Calculated properties

Crystal  Symmetry  System  Method  Remark  Result
Hg₂ZnTe₃  P3m1  (112̄0) surface, thickness t = 9.0 Å  HSE06  -  IP 5.49 eV
CaH2O2  P-3m1  neutral Ca interstitial, 45-atom cell, from the pure elements  LDA  -  ΔEf 1.63 eV
Mn5Si3-type Zr₅Si₃  -  Mn substituting for Si (Mn_Si), on 1 of 12 sublattice sites  r2SCAN  -  a 8.006 Å; unit-cell parameter c 5.591 Å; avg. dopant–NN distance (11 neighbors) 2.936 Å; relative change in volume per atom 0.633 %
YPt2Cu  I4/mmm  -  HSE06  -  calculated bandgap 0.00 eV
SnPS₃  R3̄  2D sheet, N = 3 layers  r2SCAN+rVV10  -  calculated bandgap 1.75 eV
MgHN  Ama2  (110) surface, thickness t = 7.0 Å  r2SCAN  -  CBM depth below vacuum 2.22 eV
Ga2Al5BAs8  Fmm2  neutral As vacancy (site 2 of 4), 32-atom cell, from the pure elements  LDA  doubtful: it includes the strain energy of another functional's geometry  ΔEf 4.01 eV
Sc₈SnSb₅  I4̄  -  r2SCAN  -  a 8.702 Å; unit-cell parameter c 8.681 Å
zircon-type HfSiO₄  -  Au substituting for Hf (Au_Hf), on 1 of 8 sublattice sites  PBEsol  -  a 6.550 Å; unit-cell parameter c 6.024 Å; avg. dopant–NN distance (8 neighbors) 2.275 Å; relative change in volume per atom -0.021 %
Zn₃In  -  slab cut parallel to the (001) plane, ~8 Å thick, outermost In replaced by Cd  PBEsol  -  average nearest-neighbor distance 2.572 Å; thickness excluding van der Waals radii 6.578 Å; shortest interatomic distance between a substituted site and the remainder of the film 2.705 Å
Ba₃Ga₂Al₃  P6₃/mmc  Cu substituting for Ga (Cu_Ga), on 1 of 8 sublattice sites  HSE06  -  substitution energy E_sub 0.96 eV
HfAuCuZn  F4̄3m  (110) surface, thickness t = 6.7 Å  PBEsol  -  WF 4.29 eV